Q: What does r²SCAN+rVV10 give for a shorted capacitor of wurtzite Al0.75Y0.25N (0001) between Ni(111) electrodes (8 cation planes thick, ordered alloy with zigzag chains of the rarer cation, fcc Ni strained to fit the film, abrupt single-domain model, at the interface that the polarization points toward) (remark: not checked against measurements)?
A: The areal density of contacts from the film's N to the electrode's Ni is 2.7 per nm², the shortest length of contacts from the film's N to the electrode's Ni is 2.15 Å, the mean length of contacts from the film's N to the electrode's Ni is 2.15 Å, the areal density of contacts from the film's Al to the electrode's Ni is 18.8 per nm², the shortest length of contacts from the film's Al to the electrode's Ni is 2.40 Å and the mean length of contacts from the film's Al to the electrode's Ni is 2.60 Å.